We ran r2SCAN on Y₂AgGa [Fm3̄m] and found that its volume is 23.4 Å3/atom.